1. Ba4GeBr4(001) slab [C2/m, no. 12], 10.0 Å film: HISS+SOC computed band gap 1.13 eV
2. NiAuSn4 [P4/mmm]: r²SCAN lattice constant a 4.532 Å, lattice constant c 6.635 Å, density 8.899 g/cm³, mean distance to the nearest neighbour 2.763 Å, shortest distance between two atoms 2.740 Å
3. W2MoCo3 [Pmm2, no. 25]: GGA-PBEsol bulk modulus 291 GPa
4. ordered ZnS0.25Se0.75(11-20) slab [P3m1, no. 156], 5.9 Å film: HISS computed band gap 3.81 eV
5. BiSb2GaSe6, 2D slab: HSE (remark: doubtful) ionization potential 5.68 eV
6. Y3PtAu2In3 [P-62m], (10-10) surface, 19.9 Å film: HSE work function 3.49 eV
7. ScFeAl2(110) slab [P4/mmm, no. 123], 6.2 Å film: HSE density of states within about 0.2 eV of the Fermi level 0.410 states/eV per atom, largest spin moment on one atom 2.892 μB
8. ordered InP0.25As0.75(10-10) slab [R-3m, no. 166], 5.7 Å film: DFT-LDA density of states within about 0.2 eV of the Fermi level 0.297 states/eV per atom
9. La2ZnPtO6 [C2/m, no. 12], point defect Ga_Zn, 1 in 4: r2SCANh (remark: doubtful) computed widest gap near the Fermi level 1.818 eV, net spin moment of the cell 0.500 μB, largest spin moment on one atom 0.150 μB
10. PtAgCu2 [P4/mmm, no. 123]: EAM (force field) (remark: doubtful: it relaxed to a cell whose proportions differ from the given one's by over 8%) shear modulus (Hill average) 47.91 GPa, Young's modulus (Hill average) 128.2 GPa, elastic constant C11 212.2 GPa, elastic constant C12 75.67 GPa, elastic constant C13 112.3 GPa, elastic constant C33 165.3 GPa
11. Nb2PdAl3(10-10) slab [P6_3/mmc, no. 194], 4.5 Å film: mTASK work function 3.82 eV
12. W3GeSi5(110) slab [I4mm, no. 107], 4.6 Å film: N12 density of states within about 0.2 eV of the Fermi level 0.775 states/eV per atom